an O vacancy near the interface of SiO2 on the (0001) and (000-1) faces of 4H-SiC (interface 2, 4H-SiC (000-1) (C face)/amorphous SiO2, d = 1.7 Å into the SiO2, site bonded to 2 Si atoms) was studied in r²SCAN (remark: one site in one model; the same calculation in HSE06 missed its lab check), where its transition level above valence band of 4H-SiC (+2/0) equals 0.35 eV and its transition level above valence band of 4H-SiC (0/-1) equals 1.96 eV.